Q: What does DFT (r2SCAN) give for Pa2SrBa3O9 (P-3m1, trigonal)?
A: The formation energy is -3.46 eV per atom.

Q: What does DFT (PBE) give for Pd3BiO4 (Fm-3m, cubic)?
A: The net magnetic moment is 0.00 μB per atom.

Q: What does DFT (PBE) give for VO (Pm-3m) (no spin)?
A: The shear modulus is 152 GPa and the Young's modulus is 381 GPa.

Q: What does r2SCAN+rVV10 give for NiKBr3 (P6_3/mmc, hexagonal)?
A: The density is 4.10 g/cm³, the energy above competing phases is 20 meV/atom and the cohesive energy is 3.24 eV/atom.

Task: estimate the r2SCAN+rVV10 result for URb2Br6 (C2/m, monoclinic).
Answer: density 4.60 g/cm³, energy above competing phases -47 meV/atom and cohesive energy 3.69 eV/atom

Task: estimate the r2SCAN+rVV10 result for RbLiTe (P4/nmm).
Answer: calculated band gap 2.86 eV

Task: estimate the DD-r2SCANH with spin-orbit coupling result for Li2CuN (Pbcm).
Answer: calculated band gap 1.16 eV

Task: estimate the DFT (r2SCAN) result for thallic oxide (Pmma, orthorhombic).
Answer: density 10.11 g/cm³, energy above competing phases 60 meV/atom, cohesive energy 3.26 eV/atom and states at Fermi level 0.07 per eV per atom
Experiment gives Tl2O3 (Ia-3) a density of 10.11 g/cm³ and a cohesive energy of 3.12 eV per atom (heats of formation).

Task: estimate the DFT (r2SCAN) result for Pb2Eu6NF (Fm-3m, cubic).
Answer: density 8.56 g/cm³, energy above competing phases -18 meV/atom, cohesive energy 3.80 eV/atom and states at Fermi level 0.31 per eV per atom

Q: What does DFT (r2SCAN) give for lithium calcium aluminum fluoride (P312, trigonal)?
A: The net magnetic moment is 0.00 μB per atom.

Task: estimate the r2SCAN+D4 result for SeOCl2 (P-1, triclinic).
Answer: volume 24.9 Å³ per atom

Task: estimate the DFT (r2SCAN) result for Ga2Co15Y2 (R-3m, rhombohedral).
Answer: largest atomic moment 1.84 μB, magnetisation 1.14 T, size of the spin polarisation at Fermi level 51 % and lead of parallel spins over the best other order 131 meV per magnetic atom